## Ni<sub>2</sub>Pt<sub>3</sub>CoFe<sub>2</sub> (R3m, rhombohedral)
PET-OMat-S (machine-learned potential) results
remark: doubtful: the cell and its end members may not have kept one structure
FeCo<sub>2</sub>Ni–FePt<sub>2</sub>Ni mixing energy (R3m endmembers as reference): 24.98 meV/atom

## LiZn3SbO6 (R-3c), Pt substituting for Li, 1 in 4
PET-OMat-S (machine-learned potential) results
energy of substitution: 5.87 eV

## face-centered cubic palladium, neutral V<sub>Pd</sub>, supercell of 27 atoms
DFT-LDA results
remark: doubtful
D(E) averaged from about 0.4 eV below to about 0.4 eV above E<sub>F</sub>: 1.522 states/eV per atom

## TiZrGe<sub>2</sub> (P-6m2, hexagonal), (11-20)-oriented surface, 4.0 Å thick film
DFT (PBE) results
workfunction: 4.09 eV

## CdSiS<sub>3</sub> (P3m1, trigonal)
r2SCAN+D3(BJ) results
DOS at the Fermi level: 0.298 states/eV per atom

## MgAl2 (Cmmm)
DFT-LDA results
D(E) averaged from about 0.2 eV below to about 0.2 eV above E<sub>F</sub>: 0.395 states/eV per atom

## titanium monosilicide (Cmmm, orthorhombic), (010)-oriented surface, 16.8 Å thick film
DFT (PBE) results
D(E) averaged from about 0.2 eV below to about 0.2 eV above E<sub>F</sub>: 0.668 states/eV per atom

## SnPtSSe3 (P3m1), neutral Sn vacancy, 24-atom cell
PBE+D3(BJ) results
mean outward relaxation of the nearest neighbours around the defect: -0.006 Å
largest host-atom relaxation distance: 0.143 Å

## NbTaSc<sub>2</sub>O<sub>8</sub> (Cmmm, orthorhombic)
HSE06 hybrid DFT results
calculated smallest valence-to-conduction band gap at the same k-point: 3.777 eV

## wurtzite CdSe (P63mc), (11-20) surface, 8.6 Å film
SevenNet-l3i5 (machine-learned potential) results
γ<sub>surf</sub>: 0.24 J m-2

## GaAlN<sub>2</sub> (Cm, monoclinic)
MACE-MPA-0 (machine-learned potential) results
cell volume per atom: 11.2 Å³/atom

## hafnium ditelluride (P-3m1, trigonal), Bi<sub>Hf</sub>, on 1 of 9 sublattice sites
PBE+D3(BJ) results
D(E) averaged from about 0.4 eV below to about 0.4 eV above E<sub>F</sub>: 0.272 states/eV per atom

## Mo<sub>2</sub>TiHfSi<sub>4</sub> (C2/m, monoclinic), (100)-oriented surface, 12.5 Å thick film
r2SCAN meta-GGA results
γ<sub>surf</sub>: 2.24 J m-2

## MoVS3Te (P3m1), neutral S-on-Mo antisite, 24-atom cell
PBE+D3(BJ) results
D(E) averaged from about 0.4 eV below to about 0.4 eV above E<sub>F</sub>: 0.453 states/eV per atom
near-E<sub>F</sub> spin polarization: -19.52 %
total spin moment m<sub>s</sub> of the cell: 1.991 μ_B
highest spin magnetic moment among all atomic sites: 0.442 μ_B

## α-aluminum, neutral V<sub>Al</sub>, supercell of 27 atoms
AM05 results
remark: doubtful: the k-mesh, or the interpolation on it, may be too coarse
D(E) averaged from about 0.4 eV below to about 0.4 eV above E<sub>F</sub>: 0.364 states/eV per atom

## Al<sub>2</sub>Cu<sub>2</sub>Pt, (001)-oriented slab, film thickness ca. 13 Å, Miller indices {110} in the underlying tetragonal lattice, Ag substitution at the outermost Cu positions
r2SCAN meta-GGA results
workfunction: 3.64 eV

## Zr<sub>3</sub>HfO<sub>8</sub> (Pmm2, orthorhombic), neutral V<sub>O</sub> (site 6 of 6), 24-atom host supercell, chemical potentials taken from the elemental phases
SevenNet-0 (machine-learned potential) results
E<sub>f</sub>: 6.25 eV

## zirconium titanate (Pmma, orthorhombic), (100)-oriented surface, 5.8 Å thick film
DFT (PBE) results
remark: doubtful: it includes the strain energy of another functional's geometry
γ<sub>surf</sub>: 0.72 J m-2

## Ge3CSi12 (Pm)
DFT (PBEsol) results
ΔH<sub>f</sub>: 0.11 eV/atom

## alumina (R-3, rhombohedral), (11-20)-oriented surface, 7.2 Å thick film
DFT-LDA results
remark: doubtful: it includes the strain energy of another functional's geometry
γ<sub>surf</sub>: 2.31 J m-2
expt.: Al2O3 (phase not stated): mean surface energy 0.9 J/m²

## ScBi2AlO6 (R3)
DFT (PBEsol) results
static ε<sub>r</sub>: 45.0

## Au<sub>2</sub>Pd (I4/mmm, tetragonal), (001)-oriented surface, 11.8 Å thick film
DFT-LDA results
calculated bandgap energy: 0.00 eV

## yttrium orthoaluminate (R-3c, rhombohedral), (11-20)-oriented surface, 7.9 Å thick film
DFT (PBEsol) results
avg. NN distance r<sub>NN</sub>: 1.930 Å
vertical distance between the film's topmost and bottommost nuclei: 7.139 Å
minimum atomic pair distance r<sub>min</sub>: 1.824 Å

## MoP2 (C2/m), (100) surface, 14.7 Å film
r2SCAN meta-GGA results
workfunction: 4.67 eV

## BaSrTiSnO6 (Pmmm)
DFT (PBE) results
ρ<sub>calc</sub>: 6.036 g/cm³
avg. NN distance r<sub>NN</sub>: 2.172 Å
a-axis length: 4.072 Å
lattice constant b: 5.729 Å
length of lattice vector c: 5.749 Å
average bond length from Ba to its 12 closest atoms: 2.888 Å

## 1T-CrTe2 (P-3m1), sheet, 2 layers
r2SCAN+rVV10 results
D(E) averaged from about 0.2 eV below to about 0.2 eV above E<sub>F</sub>: 0.452 states/eV per atom
near-E<sub>F</sub> spin polarization: 35.05 %
highest spin magnetic moment among all atomic sites: 3.066 μ_B

## TiHfN<sub>2</sub> (P4/mmm, tetragonal), (110)-oriented surface, 4.4 Å thick film
DFT (PBEsol) results
remark: doubtful: it includes the strain energy of another functional's geometry
γ<sub>surf</sub>: 1.76 J m-2

## NbHf<sub>2</sub>C<sub>3</sub> (Immm, orthorhombic)
r2SCAN meta-GGA results
remark: doubtful: it includes the strain energy of another functional's geometry
HfC–NbC mixing energy (Fm-3m endmembers as reference): -19.70 meV/atom

## diiron phosphide (P4/nmm, tetragonal), Mn<sub>Fe</sub> (13-fold site), 25% Mn doping
DFT (PBE) results
D(E) averaged from about 0.4 eV below to about 0.4 eV above E<sub>F</sub>: 0.956 states/eV per atom
near-E<sub>F</sub> spin polarization: -46.38 %
total spin moment m<sub>s</sub> of the cell: 6.692 μ_B
highest spin magnetic moment among all atomic sites: 2.731 μ_B

## NiPtGeSi (P4mm, tetragonal)
DFT (PBE) results
calculated bandgap energy: 0.00 eV

## In<sub>2</sub>SiS (R3m, rhombohedral), (11-20)-oriented surface, 4.3 Å thick film
DFT-LDA results
conduction band minimum below the vacuum level: 4.03 eV

## CsCl-type TiCo, (110)-oriented surface, 4.2 Å thick film
SevenNet-0 (machine-learned potential) results
γ<sub>surf</sub>: 1.45 J m-2